r2SCAN+rVV10 gives the (103) surface of Bi2Ba4O (I4/mmm) (top layer a half layer of Ba, then Bi, from the bulk band edges) an IP of 2.02 eV.
hybrid DFT (HSE06) gives Ni on Cu's site in Cu2CdSiTe2Se2 (Fmm2) an E(+/0) - E_VBM of 0.25 eV and an E_CBM - E(+/0) of 0.93 eV.
hybrid DFT (HSE06) gives a Se interstitial (Se(i)) in 1T-tin diselenide an E(2+/0) - E_VBM of 0.68 eV and an E_CBM - E(2+/0) of 0.62 eV.
DFT (r2SCAN) predicts that the (001) surface of SrIrO4 (Pbcm) (ending in half a plane of IrO over O) has an E_vac − E_F of 5.93 eV.